Calculated properties

Within PBEsol ΔSCF on HSE06 geometries, a Si atom (bonded to 3 O at 1.63 to 1.64 Å and 1 Si at 2.56 Å; 1.4 Å from the defect's centre; 4.1 Å into the amorphous SiO2 from the interface at the C face (000-1) of 4H-SiC) at an O vacancy (charge 0; 5.4 Å into the amorphous SiO2 from the interface at the C face (000-1) of 4H-SiC) in a stack of nitrided SiO₂/4H-SiC (polar faces) (remark: atoms' shifts narrowly missed their lab check; one small model of the interface; the frozen core made Si's shifts 12% too large in test molecules; includes this model's interface dipole) is found to have a shift in the silicon 2p core-electron binding energy from its mean inside the pristine 4H-SiC of 1.87 eV, an initial-state Si 2p CLS vs. the mean line of the defect-free 4H-SiC interior of 0.95 eV and a core-hole relaxation contribution to the Si 2p chemical shift vs. the defect-free 4H-SiC interior average of 0.92 eV.
Within RPBE, interstitial F at the coincidence interface of Si-terminated CoSi2(111) with β-Si3N4(0001) (one solute atom per 0.49 nm², matched at 4:1 surface cells, rotated by 0°, Si3N4 strained by -1.2% and -1.2%) (remark: not checked against measurements; an idealized interface, with no sites tried inside the Si3N4; depends on the coverage, as the cell is narrow) is found to have a segregation energy from its most stable form, which pushes one Co off its site into an interstice, in bulk CoSi2 (negative if bound) (most stable site) of -1.59 eV.
the protonolysis reaction GaH₂(CH₃)(g) + H₂(g) → GaH₃(g) + CH₄(g) was studied in ωB97X-D3(BJ), where its ΔS‡(298 K, 1 bar) relative to separated reactants on the singlet surface equals -120.2 J/(mol K) and its zero-point energy correction to the activation enthalpy from separated reactants (singlet pathway) equals 13.1 kJ mol⁻¹.
Within PBEsol on HSE06 geometries, K replacing Zn in wurtzite zinc oxide (charge 0, spin 1/2, about Cs symmetry, nucleus: Zn with 4 O at 1.95 to 1.98 Å, 4.67 Å from the atom with the most spin, mean of 2 alike) (remark: another electronic state than HSE06's) is found to have a site spin magnetisation (Voronoi-cell integration) of 0.005 electrons.
Within DD-r²SCAN, a missing Hf atom complexed with a missing O atom in baddeleyite-type hafnium oxide (O site, CN = 3 (Hf), d_avg = 2.08 Å, M = 0 μB (q = -2), 1 μB (q = -3), metastable at q = -3) (remark: the host also self-traps holes; such values missed their lab check) is found to have a free-to-bound emission linewidth at 0 K (hole capture in charge state -3) of 0.55 eV.
a polar o-phase (Pca21) Hf₀.₅Zr₀.₅O₂ (001) layer between two grounded Nb (001) contacts (8 cation layers, ordered cation arrangement, mismatch taken up by straining the bcc Nb, abrupt interfaces, no domain walls, P = 0 taken at cubic fluorite) was studied in PBEsol on r²SCAN+rVV10 geometries (remark: the same calculation in HSE06 missed its lab check), where its n-type Schottky barrier with polarisation pointing away from the interface equals 1.16 eV, its electron Schottky barrier height with polarization pointing toward the interface equals 0.89 eV, its p-type Schottky barrier with polarisation pointing away from the interface equals 2.88 eV and its hole SBH at the interface on the head side of the polarization vector equals 3.14 eV.
H loss from adsorbed CH₃CH₂OH to give CH₂CH₂OH* and H* on Rh(111) after preadsorption of 1.9 C5H5 per nm² (simulation cell of 1.57 nm² in the surface plane) was studied in r²SCAN+rVV10//rev-vdW-DF2 (remark: the same calculation in rev-vdW-DF2 missed its lab check on clean surfaces' barriers; the slab's lower magnetic state isn't used; it binds differently on the clean surface; the clean surface's cell may differ in width), where its coverage-induced shift of the transition-state energy from its clean-surface value, both relative to the gas phase equals 0.24 eV.
the gas-phase dissociation TiCl3(dmae) → TiCl2(dmae) + Cl (dmae: 2-dimethylaminoethoxo) was studied in B2GP-PLYP-D3(BJ)//ωB97X-D3(BJ) (remark: not checked against measurements), where its BDE at 0 K equals 3.67 eV.
C grain boundary diffusion along the Σ9 (221)[1-10] symmetric tilt boundary in fcc Ag was studied in RPBE (remark: the same calculation in r2SCAN missed its lab check), where its relative energy of substitutional C, referenced to the most stable C state there equals 0.41 eV and its E(C_i) − E(most stable C state there) equals 0.00 eV.
An In atom (bonded to 5 O; 3.73 Å from the defect) at an O vacancy holding one H (charge -1; as H on metal; the missing O was bonded to 2 In and 2 Zn; nearest metals In at 1.7 Å, In at 2.0 Å, Zn at 2.3 Å, Zn at 2.9 Å and Ga at 3.6 Å) in amorphous phase of In-Ga-Zn-O with 5:1:3 cation stoichiometry was studied in HSE06 on r²SCAN geometries (remark: such values missed their lab check, which had only other elements; a learned potential made the glass; it may ionize in a larger cell; metals trap two of the electrons, and in HSE06 such forms are almost never as stable as charge +1), where its nuclear quadrupole interaction constant C_Q(¹¹⁵In) equals 161 MHz.
the transition structure of the aqueous acid hydrolysis (H₃O⁺) of Sc-O in the ScF₂(H₂O)-OSc(OH)₂(H₂O) model cluster of Sc₂O₃ (3 further explicit waters, etchant at 1 mol/L, hydrolysis; at this point: Sc-O breaks) was studied in B3LYP-D4/C-PCM, where its magnitude of the unstable-mode frequency equals 84 1/cm.
Vacancy-mediated migration of Mn in tetragonal titanium trialuminide (TiAl₃) [No. 139] (initial configuration Mn on Al site plus V(Al), ground-state pair has Mn shifted to the Ti site) was studied in optB86b-vdW on r²SCAN geometries (remark: the same calculation in r2SCAN missed its lab check; a lower, disordered structure isn't counted; an upper bound), where its extrinsic diffusion activation energy (fixed vacancy concentration) equals 0.69 eV.
Within r²SCAN+rVV10, the reaction B-C + HBr → B-Br + H-C of one molecule with one B-C bond in amorphous SiBCN with 8 at.% H (Si₂₈B₂₄N₅₄C₈H₁₀ model) (at one 1.55 Å bond picked as typical, with the attacked B bonded to 2 N and 1 C, and the leaving C to 2 B and 2 Si at angles of 99°, 111° and 118° to the bond, before the molecule comes) (remark: the glass is a bond-switching model) is found to have a net Bader charge of the boron atom under attack of 2.18 e and a q_Bader(leaving C) of -2.74 e.
One Xe atom in amorphous GeS2 (at one cell's bottleneck, in a ring of 12 Ge and 12 S atoms, centred 2.73 Å from the nearest atom of the undisturbed glass, closest contact Xe to S 3.35 Å) was studied in transition-state theory on r²SCAN+rVV10 (remark: not checked against measurements; a learned potential made the glass; the top is approximate, as no saddle converged; uncertain by an order of magnitude or more; a real film may be far more permeable), where its log10 of that cell's dilute-gas permeability in mol/(m s Pa) at 25 °C equals -22.9, its log10 of that cell's dilute-gas permeability in mol/(m s Pa) at 200 °C equals -19.6 and its log10 of that cell's dilute-gas permeability in mol/(m s Pa) at 400 °C equals -17.8.
An O atom (bonded to 4 In at 2.18 to 2.28 Å) in amorphous In₂O₃ (quenched sample no. 7, free of defects) was studied in r2SCAN (remark: such values missed their lab check; a learned potential made the glass), where its ¹⁷O QCC (C_Q) equals 2.11 MHz and its quadrupole asymmetry parameter η equals 0.64.
Within HSE06 ΔSCF, an O atom (bonded to 2 Si at 1.63 Å with an angle of 144°; 3.1 Å from the defect's centre; 1.0 Å into the Si from the interface) at a Si dangling bond (backed by three Si, a model of the Pb1 centre) with B in place of the Si (charge -1; spin moment 1 μB; 1.0 Å into the Si from the interface) in a stack of SiO₂/Si(001) stack (remark: atoms' shifts narrowly missed their lab check; one small model of the interface; the mean of any spin-split line; includes this model's interface dipole) is found to have an O 1s chemical shift from the average binding energy in the bulk-like region of the amorphous SiO₂ in the absence of the defect of -2.30 eV.